| Crystal | System | Theory | Remark | Interatomic distance between bonded Pt and H atoms [Å] | Pt-Pt bond length (min) [Å] | Longest Pt-Pt bond distance [Å] |
|---|---|---|---|---|---|---|
| bare Pt(111) | surface Pt atom (bonded to H and 9 Pt; 0.1 Å above the adsorbate-free surface's top heavy atom; one of 3 alike) beside the adsorbed product of the step N2H4 → NHNH2* + H* (N2H4 dissociates at a bond to H), coverage 0.94 per nm² | r2SCAN+rVV10 | the program warned about the relaxation's electronic state; the product may have lower forms | 1.87 | 2.67 | 2.89 |